interstitial hydrogen near the interfaces of a ZrO₂/SiO₂ bilayer dielectric on Si(001), 0.7 Å into amorphous SiO₂ from interface 2, the first SiO₂/ZrO₂ interface, bonded to 1 O at charge +1 and to 1 Si at charge -1 by TASK (remark: one site in one model; shallow levels aren't counted; includes a wider rearrangement of the stack; its depth differs with its charge) => stable charge q for EV ≤ EF ≤ EC of Si -1 e
alpha-Al2O3 [R-3c], N on O's site next to Y on Al's site, in its lowest form at each charge by r2SCAN (remark: the supercell may bias an open shell's anisotropy; not checked against measurements) => biaxial strain coefficient of the formation energy, (001) plane, tensile strain positive, charge state q = 0 -484 meV/%, strain derivative of the defect formation energy for uniaxial stress along [100] (tensile strain positive), charge state 0, minimum over defect orientations -175 meV/%, dE_f/dε for uniaxial stress ∥ [100] (ε > 0 in tension, q = 0, max. over orientations) -166 meV/%
beta-Si3N4 [P63/m], C on Si's site next to C on Si's site, net spin 1 μB at charge -1 and 0 μB at charge -2, in a metastable form at charge -2 by DD-r2SCAN + one-dimensional multiphonon theory with HSE06 coupling (remark: one charge is never the lowest (negative U); depends on where the coupling is taken; such values missed their lab check badly, and real capture can be far faster) => σn (direct multiphonon, 300 K, q = -1) 2.9e-19 cm²
elementary step Ir(acac)(CO)₂(ads) → Ir(CO)₂(ads) + acac(ads) on NH-precovered Ir(111) (3.7 NH/nm²), 1.61 nm² cell, acac: acetylacetonate by harmonic transition-state theory on r2SCAN+rVV10//rev-vdW-DF2 (remark: the same calculation in rev-vdW-DF2 missed its lab check on clean surfaces' barriers; the layer has a lower arrangement that the search missed; the barrier may be far too high, as the path may not begin at the reactant's lowest pose; the layer rearranges into a higher form than its reference, and a lower one may exist; the search may have missed a lower arrangement of the layer; DFT didn't follow the whole path; may be too fast, as any rise to the separated fragments isn't counted) => decadic logarithm of the forward rate coefficient in s⁻¹ at 200 °C -2.2, decadic logarithm of the forward rate coefficient in s⁻¹ at 300 °C 0.5, decadic logarithm of the forward rate coefficient in s⁻¹ at 400 °C 2.4, decadic logarithm of the reactive sticking coefficient at 300 °C in the absence of blocking by the layer 0.0
wurtzite AlN [P63mc], B on Al's site next to Ge on Al's site, charge -1, Cs symmetry, local vibrational mode: the only one, mainly a stretch of N-B by HSE06 at r2SCAN's lattice => vibrational frequency in the harmonic approximation 1358 cm-1
otherwise clean Si(001)-2×1, strained by +3.0% in its plane, reaction SiH3* → SiH2* + H* (decomposition of an adsorbed fragment; the group's H moves to a surface Si atom that is two bonds from its site) at the two atoms of one dimer (Si-SiH3 and Si-H), 2.51 nm² cell by r2SCAN+rVV10 (remark: a bare dimer is flat rather than buckled in some state; on this stretched face a flat dimer may be lower) => zero-point-energy correction to the energy barrier from the initial state of the path -0.09 eV
N substituting for O near the a-HfO₂/a-InGa₃Zn₂O₈ interface, site with 2 Ga and 1 Hf neighbors in amorphous InGa₃Zn₂O₈, 1.5 Å away from interface 1 by TASK (remark: one site in one model; includes a wider rearrangement of the stack; not converged with the cell's size; the same calculation in HSE06 missed its lab check) => trap energy ET − EV for the +1/-1 transition, with respect to the a-InGa₃Zn₂O₈ valence band 1.63 eV
gallium- and vanadium-codoped HfO₂, space group Pbcn (No. 60), cation-site fractions 9.38% Ga and 9.38% V, cell and ions relaxed to zero stress, single Hf₂₆Ga₃V₃O₆₄ SQS cell by PBEsol (remark: not checked against measurements) => pseudocubic short-axis length 4.844 Å, intermediate pseudocubic lattice parameter 5.116 Å, longest cell edge in the pseudocubic setting 5.667 Å
α-quartz silica, Hf_Si-Naᵢ associate, charge 0, spin 1/2, about C1 symmetry, nucleus: Na with 6 O at 2.12 to 2.47 Å, part of the defect, 3.2 Å from the atom with the most spin by HSE06 (remark: this charge is never the stable one; the isotropic part lacks core polarization) => isotropic hyperfine constant A_iso of ²³Na 16.6 MHz, ²³Na dipolar hyperfine coupling T (A∥ = a_iso + 2T) 0.54 MHz
the transition state of the gas-phase ligand exchange MoO2(acac)2 + SiH3N(CH3)2 → MoO2(N(CH3)2)(acac) + SiH3OC(CH3)(CHC(CH3)(O)), singlet path, step 2 of 2; acac: acetylacetonate by ωB97X-D3(BJ) => abs(ν_imag) 108 cm-1, sum of Hirshfeld atomic charges Σq over the fragment from reactant 1 0.04 e
decomposition of SiH₄* to SiH₃* + H* over Ni/Si-terminated NiSi(111) in the presence of coadsorbed CO (8.6 nm⁻²), 1.16 nm² of surface per periodic cell by r2SCAN+rVV10//rev-vdW-DF2 (remark: not checked against measurements; the surface itself rearranges; the layer rearranges into a higher form than its reference, and a lower one may exist) => reaction energy relative to isolated adsorbed species, without coadsorbate interactions -0.45 eV
the gas-phase dissociative ionization e⁻ + GaCl2(iPr-amd) → GaCl2 + iPr-amd⁺ (rearranged) + 2 e⁻, iPr-amd: N,N'-diisopropylacetamidinato by B2GP-PLYP-D3(BJ)//ωB97X-D3(BJ) (remark: not checked against measurements) => minimum energy thermochemically required for the reaction at 0 K 9.90 eV
bare rutile GeO2(110), ordered monolayer of the sulfonic acid C6H6O3S (R-SO3H → RSO3* + H*, R = phenyl, H* on a surface anion) by r2SCAN+rVV10 on rev-vdW-DF2 geometries (remark: this kind of calculation missed its lab check; sensitive to the slab's thickness; at one density or more, not every molecule is bonded to the surface; at one density or more, protons moved, so the layer isn't quite the equation's product) => packing density with the lowest energy per molecule among 2.8, 3.74 and 4.2 2.80 molecules/nm²
bilayer of MoSiGeN4 (N-Si-N-Mo-N-Ge-N from the bottom) on MoSi2N4 in AbBcBbA CaAbAaC stacking, stacking sequence read from the bottom up, capital letters denote anions, lattice-matched by strain by HSE06 on r2SCAN+rVV10 geometries (remark: not checked against measurements) => valence-band maximum (VBM) at Γ vs. vacuum above the slab -6.313 eV, projected weight of the highest-energy valence band state on layer 1 from the bottom 4 %, projected weight of the highest-energy valence band state on layer 2 from the bottom 96 %, E_CBM(K) − E_vac (top side) -4.340 eV, contribution of layer 1 from the bottom to the conduction band minimum 100 %, contribution of layer 2 from the bottom to the conduction band minimum 0.00 %
gas-phase dissociative ionization e⁻ + SbH2(OtBu) → SbH2⁺ + OtBu + 2 e⁻ by CCSD(T)//ωB97X-D3(BJ) (remark: not checked against measurements) => minimum energy thermochemically required for the reaction at 0 K 11.42 eV
single Ru adatom on uncoated InP(110), adsorbate–surface reactions permitted by HSE06+D3(BJ)//r2SCAN+rVV10 (remark: the same calculation in r2SCAN+rVV10 missed its lab check; it reacts with the surface, and a lower structure may well be missing) => energy gain on adsorption of an isolated atom, E(slab) + E(free atom) − E(adatom/slab) 4.35 eV
WS₂ in the monolayer limit, one impact of a neutral 5 eV Cl atom, normal incidence, impact parameter 0.49 Å to a topmost S and 1.42 Å to W at 1.6 Å below the top, T = 0 K by PBEsol molecular dynamics (remark: not checked against measurements; one trajectory, not a mean) => final number of broken substrate bonds 0.00
hexagonal lanthanum oxide [P-3m1], N_O-V_La associate, charge -3, spin 1/2, on the O site with 6 La at a mean 2.73 Å, about C1 symmetry, nucleus: O with 4 La at 2.36 to 2.44 Å, 4.72 Å from the atom with the most spin by HSE06 => ¹⁷O A_iso -9.63 MHz, ¹⁷O dipolar hyperfine coupling T (A∥ = a_iso + 2T) -3.33 MHz, ¹⁷O quadrupole coupling constant -0.36 MHz, asymmetry of the EFG tensor 0.72, N↑ − N↓ in the atom's Voronoi cell 0.020 electrons, PAW-sphere s spin population of the atom 0.001 electrons
Sb in place of one Al atom in the top plane of the Al/Ru-terminated RuAl(110) surface by r2SCAN+rVV10 on rescaled rev-vdW-DF2 geometries (remark: the same calculation in rev-vdW-DF2 missed its lab check on pure metals; the slab may have a lower magnetic state) => formation energy of substitutional Sb at the Al site relative to SbH₃(g) − 3/2 H₂(g) and Al(s) -1.74 eV, E_seg (vs. equivalent site 4.2 Å deep, negative when this site is preferred) -1.39 eV
epi-Si₀.₅Ge₀.₅ on (001) Si with no strain relaxation, Si atom (bonded to 3 Si at 2.33 to 2.34 Å and 1 Ge at 2.38 Å; 2.6 Å from the defect's centre; 0.7 Å into the Si from the interface) at interstitial H (charge -1; 0.5 Å into the Si from the interface) in a stack by r2SCAN ΔSCF on HSE06 geometries (remark: atoms' shifts narrowly missed their lab check; one small model of the interface; the frozen core made Si's shifts 12% too large in test molecules) => change in the same atom's Si 2p binding energy on introducing the defect -0.49 eV
the gas-phase addition Mo((CH3)3CN)2Cl2 + SiH4 → MoH(SiH3NC(CH3)3)((CH3)3CN)Cl2 by transition-state theory with Eckart tunneling on PBE0-D3(BJ)//ωB97X-D3(BJ) (remark: not checked against measurements; may be far slower at low pressure) => log10 k_HPL at 100 °C (k in cm³/molecule/s) -24.3, log10 k_HPL at 200 °C (k in cm³/molecule/s) -22.2, log10 k_HPL at 300 °C (k in cm³/molecule/s) -20.8, log10 k_HPL at 400 °C (k in cm³/molecule/s) -19.8
gaseous SbH2(NHtBu), name: (tert-butylamido)dihydridoantimony by G0W0@ωB97X-D3(BJ)//ωB97X-D3(BJ) (remark: not checked against measurements) => vertical ionization energy from occupied level 2 (counted from the HOMO, degenerate levels as one) 9.4 eV, vertical ionization energy from occupied level 3 (counted from the HOMO, degenerate levels as one) 11.4 eV, vertical ionization energy from occupied level 4 (counted from the HOMO, degenerate levels as one) 11.9 eV, vertical ionization energy from occupied level 5 (counted from the HOMO, degenerate levels as one) 12.2 eV, vertical ionization energy from occupied level 6 (counted from the HOMO, degenerate levels as one) 12.6 eV, vertical ionization energy from occupied level 7 (counted from the HOMO, degenerate levels as one) 13.1 eV
reactant complex of the gas-phase protolysis NbH3Cp2 + HI → NbH3CpI + CpH, spin multiplicity 1 by ωB97X-D3(BJ) => r(Nb–C) of the scissile bond 2.37 Å, Mayer bond order for the niobium–carbon bond that undergoes cleavage in the reaction 2.08, r(H–I) of the scissile bond 1.66 Å, Mayer bond order for the hydrogen–iodine bond that undergoes cleavage in the reaction 0.82, Nb-I bond distance (bond that forms during the reaction) 4.32 Å, Mayer bond order of the Nb–I bond formed in the reaction 0.07
addition reaction WO₂Cl₂ + HF → WO(OH)Cl₂F in the gas phase by ωB97M-V//ωB97X-D3(BJ) => Eckart tunneling correction factor for the highest transition state at 100 °C 2, Eckart tunneling correction factor for the highest transition state at 200 °C 1.5, Eckart tunneling correction factor for the highest transition state at 300 °C 1.3, Eckart tunneling correction factor for the highest transition state at 400 °C 1.2
aqueous Si-Si bond cleavage of SiH₂-Si by F⁻ plus NH₄⁺, ten-atom silicon cage capped with H, edge site, as on the (100) face (cluster model), associative reaction path, 1 M etchant as a preformed complex, 3 added explicit waters by ωB97M-V/C-PCM//B3LYP-D4 (remark: this method missed its lab check; the change with temperature is unreliable) => log10 k (Eyring, per bond, k in s⁻¹, 80 °C, 1 M preassociated etchant) -2.9
supported Sb_2 cluster on Ru(0001) with a quarter-monolayer (2×2) adlayer of hcp-site O, before reaction with the surface by RPBE (remark: the same calculation in r2SCAN+rVV10 missed its lab check; rests on an intact structure that is metastable against reacting with the surface) => heaped or upright form energy, taken relative to the flat-lying form 2.43 eV
4H-silicon carbide, Sc_Si-Si_C associate, 4H polytype, charge 0, spin 1/2, on the quasi-cubic site of C and the quasi-cubic site of Si, about C3v symmetry, nucleus: Si with 4 C at 1.88 to 1.96 Å, 6.77 Å from the atom with the most spin by DD-PBE0 on HSE06 geometries => N↑ − N↓ in the atom's Voronoi cell 0.006 electrons
aluminum antimonide, point defect Feᵢ, q = +1, S = 3/2, without phonon–carrier scattering, n_def = 1×10²⁰ cm⁻³ by r2SCAN + T-matrix and Boltzmann transport (remark: this method missed its lab check on dopants that give free carriers; the defect's scattering is probably a little low; leaves out scattering by the defect's spin or reorientation) => mean defect-induced phonon scattering rate at 0.5 THz 0.042 ns⁻¹, mean defect-induced phonon scattering rate at 1 THz 1.3 ns⁻¹, mean defect-induced phonon scattering rate at 1.5 THz 45 ns⁻¹, mean defect-induced phonon scattering rate at 2 THz 38 ns⁻¹, mean defect-induced phonon scattering rate at 3 THz 27 ns⁻¹
anatase TiO₂/ZrO₂ (100) superlattice, 2+2 cation planes per period, unconstrained cell, P2/c, ideal anatase parent axes by PBEsol on r2SCAN+rVV10 geometries (remark: this method missed its lab check) => high-frequency dielectric constant along a 5.63, high-frequency relative permittivity ε∞ in the b direction 5.34, ε∞ along c 5.16
regular As-As bond with an added F atom near the Al₂O₃/As-terminated GaAs(001) interface, depth 1.0 Å in the GaAs, upper As-terminated (001) face against Al₂O₃, interface 1 by TASK (remark: one site in one model; one charge is only metastable; the passivant doesn't stay bonded at the defect; the defect moves or rebonds away from this site; includes a wider rearrangement of the stack; the same calculation in HSE06 missed its lab check) => 0/-1 trap level above the GaAs valence band edge -0.21 eV
bare β-Mo₂N-type tetragonal W₂N(001), ordered monolayer of the thiol C18H38S (R-SH → RS* + ½ H2, R = octadecyl), surface density 5.46 molecules per nm², 1 in each cell by rev-vdW-DF2 (remark: this kind of calculation missed its lab check; such changes were mostly too negative) => work function change upon coating -0.91 eV
one Cl atom on freestanding graphene bearing a divacancy whose 4 pore-rim carbon atoms have been exchanged for N, where the atom lands by RPBE-D3(0) on r2SCAN+rVV10 geometries => M_tot (spin) 1 μB